Simulation summary

An oxygen–zirconium divacancy (V_O–V_Zr) in monoclinic ZrO2 (space group No. 14) (charge -2, on the O site with 3 Zr at 2.05 to 2.16 Å) was studied in r²SCAN, where its QTAIM charge of a single O atom 2.2 Å away from the defect centre equals -1.22 e, its QTAIM charge of a single O atom 2.3 Å away from the defect centre equals -1.21 e, its QTAIM charge of a single O atom 2.5 Å away from the defect centre equals -1.28 e, its QTAIM charge of a single O atom 2.6 Å away from the defect centre equals -1.28 e, its QTAIM charge of a single Zr atom 2.7 Å away from the defect centre equals 2.60 e and its QTAIM charge of a single O atom 3.0 Å away from the defect centre equals -1.32 e.

Within r²SCAN, an interstitial Ir atom in monoclinic HfO2 (charge +3, atom: O with 1 Ir at 2.05 Å and 3 Hf at 2.13 to 2.22 Å, 2.0 Å from the defect) is found to have a net Bader charge on O in the ground state of -1.19 e and a Bader charge difference Δq of O (defective minus pristine crystal) of 0.10 e.

Within r2SCAN on r2SCAN+rVV10 geometries, an O atom (bonded to 2 H, and to Al of the surface; donating an H bond to F) of intact adsorbed H2O on a-Al2O3 (7.2 F/nm²) (coverage 0.90 per nm²) (remark: one small patch, and a learned potential made the glass; the surface is metastable, as it has a lower form; a bond of the surface opens) is found to have a net Bader charge of the oxygen atom in the ground state of -1.33 e, a Bader charge on O in the core-hole state, including the charge of the hole of -1.04 e and an extra electrons in the adsorbate's Bader volumes with the core hole relative to the ground state (overestimate of charge transfer) of 0.13.

A surface O atom (bonded to H, and to O of the adsorbate; accepting an H bond from O, donating an H bond to O; 0.1 Å above the adsorbate-free surface's top heavy atom) beside reacted atomic O (turned into HO2 (with OH from the slab, on Si)) on SiO2(0001) (α-quartz, 9.7 geminal silanols/nm²) (coverage 0.70 per nm²) was studied in r2SCAN on r2SCAN+rVV10 geometries (remark: other products may be lower; less sure, as electrons probably drifted into a level that the hole pulls down), where its Bader charge on O in the core-hole state, including the charge of the hole equals -0.44 e.

An O atom (bonded to C and Al; accepting an H bond from O) of intact adsorbed AlMe2(OiPr) on Si(100)-(2×1), with one OH and one H on each dimer, and every OH on the same side of the row (coverage 0.85 per nm²) was studied in r2SCAN on r2SCAN+rVV10 geometries, where its net Bader charge of the oxygen atom in the ground state equals -1.38 e, its Bader charge on O in the core-hole state, including the charge of the hole equals -0.79 e and its extra electrons in the adsorbate's Bader volumes with the core hole relative to the ground state (overestimate of charge transfer) equals 0.12.

A vacancy of O next to a vacancy of Zn in InGaZnO4 (space group P2/m) (Ga and Zn ordered in rows, charge 0, on the O site with 2 Ga at 1.88 to 2.15 Å and 2 Zn at 1.97 Å, atom: O with 2 Ga at 1.88 to 1.95 Å and 2 Zn at 2.12 to 2.15 Å, 2.3 Å from the defect) was studied in r²SCAN, where its net Bader charge on O in the ground state equals -1.29 e and its Bader charge difference Δq of O (defective minus pristine crystal) equals 0.01 e.

The Al-H pair (Al_Hf–H_i) in ordered Hf0.5Zr0.5O2 (space group No. 7) (polar orthorhombic phase, Hf and Zr in alternate (001) planes, charge 0) was studied in r²SCAN, where its QTAIM charge of a single O atom 3.8 Å away from the defect centre equals -1.35 e and its QTAIM charge of a single Zr atom 4.1 Å away from the defect centre equals 2.67 e.

Within r²SCAN, an added oxygen atom in amorphous TiN (in one cell, at the most stable site, with nearby atoms Ti 1.91, Ti 1.95, Ti 2.31 Å away) (remark: a most stable site has a host atom moved to another place, and a lower one may have been missed; a learned potential made the glass) is found to have an O net atomic charge (Bader partitioning) of -1.29 e, an estimated partial volume per O atom of 3.5 Å³ and a largest shift in a host atom's position (one nitrogen atom) of 2.25 Å.